First-principles data

B2 KH, (001) biaxial strain, ε = +1.2% by PET-OMat-S+D3(BJ) (machine-learned potential) (remark: without LO-TO splitting) → top optical phonon 428 cm⁻¹
SnFe2I6 (C2/m) by DFT-r2SCAN → net moment 0.89 μB per atom
Ba₄MgTe₅ (R3̄m, no. 166) by DFT-PBEsol → static permittivity 15.3
Al₅P₂As₂Sb (R3m, no. 160) by DFT-PBEsol → volume 23.0 Å³ per atom
In₅GaAs₂P₄ (C2, no. 5) by DFT (LDA) → energy of formation -0.24 eV per atom
RhP (Pnma, no. 62), lattice parameters set to CoP values by DFT-PBEsol → density of states within about 0.2 eV of the Fermi level 0.286 states/eV per atom
CaBr2 (Fm-3m) by DFT-PBEsol → mean electronic relative permittivity 3.722, long-wavelength refractive index (mean over directions) 1.929, birefringence (extraordinary less ordinary index) 0.000
SnPbGe₂ (Pmc2₁, no. 26) by OFR2 → volume 29.7 Å³ per atom